At the DFT (r2SCAN) level, LiCa2ZnN (space group P4/mmm) shows a bulk modulus B of 49 GPa.

At the r2SCAN+rVV10 level, Cs6GaSb3 (space group P21/m) (elements: metals) shows a lowest antisite pair formation energy of 1.76 eV.

At the hybrid DFT (HSE06) level, Mg2CdS3 (space group Fdd2) shows a total magnetic moment per atom of 0.00 μ_B/atom.

At the DFT (r2SCAN) level, a neutral oxygen-site vacancy in double perovskite Ba2DySbO6 (remark: 4f moments left out) shows a net magnetic moment of the vacancy supercell relative to the pristine supercell of 0.00 Bohr magnetons.